PET-OMAD-S (machine-learned potential) predicts that In2Al6Sb5As3 (space group P3m1) has a V/N of 28.0 Å³/atom.

DFT-r2SCAN gives NiNb8 (space group Fmmm, orthorhombic) (at 4 gigapascals) a unit cell dimension a of 4.528 angstrom, a lattice constant b of 9.826 angstrom, a c of 13.62 angstrom, a ρ of 8.788 g cm⁻³, an average nearest-neighbor distance of 2.740 angstrom and an average of the 8 shortest interatomic distances from the Ni site of 2.759 angstrom.

DFT-HSE06 predicts that K4Cd4As2BiSb (space group I4mm, tetragonal) has a V/N of 30.5 Å³/atom.

DFT-HSE06 gives Cd2CoC10N4O8H14Cl4 (space group P-1, triclinic) a Hill-averaged shear modulus GH of 7.61 GPa, a polycrystalline Young's modulus (Hill) of 19.86 GPa, a largest atomic spin magnetic moment of 2.715 μ_B, a ν_VRH of 0.306, a longitudinal wave velocity of the polycrystalline aggregate of 3.489 km/s and a polycrystalline transverse sound velocity of 1.846 km/s.

PET-OMAD-S (machine-learned potential) predicts that W2AlNaO8 (space group P-3m1, trigonal) has a V/N of 14.2 Å³/atom.

HSE06+BSE gives LiH2I (space group P21/m, monoclinic) (remark: doubtful: the k-points may have missed a band edge, or a crossing of bands) a ground-state direct-exciton binding energy of 1.188 eV.

WC predicts that Sr4N2BrI (space group R-3m, rhombohedral) has a calculated smallest direct gap of 1.895 eV.

HSE12s predicts that Ge7Si5 (space group Pm, monoclinic) has a calculated electronic band gap of 0.93 eV.